NiAuLi2O4 (space group I-4m2), (100) facet, 8.6 Å film | DFT (PBE) | avg. NN distance rNN: 1.975 Å | separation of the film's two opposite outermost atomic planes: 6.921 Å | minimum atomic pair distance r_min: 1.833 Å
Ta2HfC3 (space group I4/mmm), (001) facet, 20.2 Å film | DFT (r2SCAN) | work function Φ: 3.51 eV
Ta3Hf2C5 (space group I4/mmm), (110) facet, 9.1 Å film | MACE-MPA-0 (machine-learned potential) | surface formation energy: 1.93 J m-2
Zn3Cd2PbSe6 (space group Cm), neutral Cd vacancy (VCd) (site 2 of 2), 36-atom cell | hybrid DFT (HSE06) | computed max. energy gap near EF: 1.546 eV | computed highest occupied to lowest unoccupied eigenvalue gap: 1.546 eV
Al4Li5 (space group P-3m1) | DFT (r2SCAN) (remark: doubtful: it includes the strain energy of another functional's geometry) | E_form: -0.20 eV per atom
Al3Ni (space group C2/m) | DFT (PBEsol) | lattice parameter along the a axis: 8.856 Å | cell parameter along the b axis: 2.797 Å | length of lattice vector c: 4.599 Å | volumetric mass density: 4.164 g/cm^3 | avg. NN distance rNN: 2.564 Å | β (conventional cell): 102.2 °; vs expt.: Al3Ni (ε, Pnma): density 3.95 g/cm³
ilmenite NiTiO3 (space group R-3), (0001) surface, 18.1 Å film | DFT (PBEsol) (remark: not the ground state) | maximum atom-resolved spin moment: 1.464 μB
NbTiO4 (space group I-4m2) | DFT (PBEsol) | lattice parameter along the a axis: 3.902 Å | length of lattice vector c: 9.557 Å